Calculations on Na2Zn2O3 [P43212] with r2SCAN meta-GGA yield a hole effective mass mh* in the (001) plane of 2.9 m_0 and a mh* (∥ c) of 2.9 m_0.
With r2SCAN+U, we obtain for monoclinic CoCu2F9Rb3 [C2] an average atomic basin volume of rubidium from Bader analysis of 21.7 Å^3, an average atomic basin volume of copper from Bader analysis of 9.0 Å^3, an average atomic basin volume of cobalt from Bader analysis of 9.1 Å^3 and an average atomic basin volume of fluorine from Bader analysis of 13.1 Å^3.
Calculations on Ca2TiNbO6 [P21/m] with r2SCAN+U yield a stiffness coefficient c44 of 93.2 GPa, a stiffness coefficient c55 of 97.1 GPa, a stiffness coefficient c66 of 76.7 GPa, a stiffness coefficient c15 of 3.3 GPa, a stiffness coefficient c25 of -3.1 GPa and a stiffness coefficient c35 of -3.3 GPa.
With r2SCAN meta-GGA, we obtain for orthorhombic Ba6Ge2Sn [Immm] a conduction-band effective mass along a of 0.53 m_0, an electron effective mass along the b axis of 1.9 m_0 and a c-axis electron effective mass of 2.1 m_0.
Calculations on orthorhombic CrF8Mn2Na [Cmmm] with r2SCAN+U yield a per-atom electron population of the occupied Mn(3d) states of 5.1, a DOS-weighted average of E − E_VBM over occupied Mn 3d states of -1.94 eV, a per-atom electron population of the occupied Cr(3d) states of 3.8, a DOS-weighted average of E − E_VBM over occupied Cr 3d states of -3.02 eV, a per-atom electron population of the occupied F(2p) states of 5.7 and a DOS-weighted average of E − E_VBM over occupied F 2p states of -4.56 eV.
With r2SCAN meta-GGA, we obtain for orthorhombic Al2Au2Pd [Cmc21] a Vzz at the Pd nucleus of -1.27 ×10²¹ V/m², an asymmetry parameter of the electric field gradient at Pd of 0.55, an absolute value of the nuclear quadrupole coupling constant of palladium of 20.3 MHz and a highest zero-field quadrupole resonance frequency of the Pd nuclei of 5.77 MHz.
Calculations on rhombohedral AlCaPd4Sn2 [R-3m] with r2SCAN meta-GGA yield a per-atom electron population of the occupied Pd(4d) states of 9.4, a palladium 4d band centre (filled states only, Fermi level at zero) of -3.48 eV, a per-atom electron population of the occupied Al(3p) states of 2.0, an aluminum 3p band centre (filled states only, Fermi level at zero) of -4.40 eV, a per-atom electron population of the occupied Sn(5s) states of 1.4 and a tin 5s band centre (filled states only, Fermi level at zero) of -7.92 eV.
With r2SCAN+U, we obtain for Mn2Ge3O8 [C2/m] an antiferromagnetic transition temperature of 9.4 K, a magnetic ordering temperature in the mean-field approximation of 17 K, a ΘCW of -5.8 K, a spin-wave bandwidth of 3.2 meV and a speed of the fastest magnons of 0.89 km/s.
Calculations on orthorhombic Ca3In2Y [Pmc21] with r2SCAN meta-GGA yield a worst-axis ρ0λ of 52.4 ×10⁻¹⁶ Ω m².
With r2SCAN meta-GGA, we obtain for rhombohedral Au2BiGa [R-3m] a density of electronic states at εF of 0.40 per eV per atom.
Calculations on monoclinic Ag3InS3 [P21/c] with r2SCAN meta-GGA yield a ΔEf of -0.33 eV atom⁻¹.
With HSE06 hybrid DFT, we obtain for trigonal AsFrO6Te [P312] a calculated minimum direct energy gap of 4.99 eV, a calculated E_gap with SO coupling of 4.50 eV and a calculated Eg^dir (with SOC) of 4.84 eV.
With r2SCAN+rVV10, we obtain for monoclinic C13H14N2O4S2 [P21] a me* of 4.80 m_0.
With r2SCAN meta-GGA, we obtain for tetragonal Ir3MgSb4Sr2 [P-4m2] a wavelength of the dip in reflectivity of 460 nm and a R at the reflectance dip of 26 %.
Calculations on rhombohedral Ca3Fe2O12W2 [R3m] with r2SCAN+U yield a VB1–VB2 splitting in the spin channel of the VBM of 0.04 eV.
Calculations on orthorhombic Sc5Zr [Amm2] with r2SCAN meta-GGA yield a ΔEf of 0.01 eV atom⁻¹.